{"compound": "A15 Cr₃Ge", "system": "-1% uniaxial strain along [110]", "method": "LDA", "density of states within about 0.2 eV of the Fermi level [states/eV per atom]": 0.736}
{"compound": "Pt₄GeSi", "space_group": "P6̄m2", "method": "PBEsol", "density of states within about 0.2 eV of the Fermi level [states/eV per atom]": 0.450}
{"compound": "NiAs-type platinum monobismuthide", "space_group": "P6₃/mmc", "method": "optB88-vdW", "remark": "doubtful", "density of states within about 0.2 eV of the Fermi level [states/eV per atom]": 0.530}
{"compound": "TaNbN2", "space_group": "Pmmn", "system": "at 10 GPa", "method": "WC", "density of states within about 0.2 eV of the Fermi level [states/eV per atom]": 0.410}
{"compound": "PtCoGeSi", "space_group": "Pm", "system": "-0.75% biaxial strain in the (001) plane", "method": "PBE", "density of states within about 0.2 eV of the Fermi level [states/eV per atom]": 0.220, "energy relative to the unstrained cell [meV/atom]": 1.491, "mean in-plane stress, positive in tension [GPa]": -2.186}
{"compound": "CuNiSeTe", "space_group": "R3m", "method": "PBEsol", "density of states within about 0.2 eV of the Fermi level [states/eV per atom]": 0.611, "mean Fermi velocity [10⁵ m/s]": 5.526}
{"compound": "R8 Sn", "space_group": "R-3", "measured": "Sn (I41/amd): shear modulus 20.8 GPa (polycrystal, rolled), Young's modulus 45 GPa (approximate)", "method": "r²SCAN", "density of states within about 0.2 eV of the Fermi level [states/eV per atom]": 0.137, "shear modulus (Hill average) [GPa]": 24.85, "Young's modulus (Hill average) [GPa]": 61.71, "elastic constant C11 [GPa]": 80.24, "elastic constant C12 [GPa]": 26.26, "elastic constant C13 [GPa]": 22.14}
{"compound": "delta′-dititanium nitride", "system": "+2% biaxial strain in the (001) plane, other dimensions held", "method": "PBEsol", "density of states within about 0.2 eV of the Fermi level [states/eV per atom]": 0.450, "energy relative to the unstrained cell [meV/atom]": 15.23, "mean in-plane stress, positive in tension [GPa]": 9.544}
{"compound": "TaCrC₂", "space_group": "P4/mmm", "method": "PBE", "density of states within about 0.2 eV of the Fermi level [states/eV per atom]": 0.506, "mean Fermi velocity [10⁵ m/s]": 3.371, "spin polarisation near the Fermi level [%]": 45.39, "largest spin moment on one atom [μB]": 2.009}
{"compound": "InBaAs", "space_group": "P6₃/mmc", "method": "PBEsol", "density of states within about 0.2 eV of the Fermi level [states/eV per atom]": 0.524}
{"compound": "silver iron oxide", "space_group": "R3̄m", "system": "+3% uniaxial strain along [1-100]", "method": "PBE", "density of states within about 0.2 eV of the Fermi level [states/eV per atom]": 0.769, "mean Fermi velocity [10⁵ m/s]": 1.221, "spin polarisation near the Fermi level [%]": -92.20, "largest spin moment on one atom [μB]": 0.937}
{"compound": "VWS₄", "space_group": "P6̄m2", "method": "PBE", "density of states within about 0.2 eV of the Fermi level [states/eV per atom]": 0.273, "spin polarisation near the Fermi level [%]": -40.40, "largest spin moment on one atom [μB]": 0.938}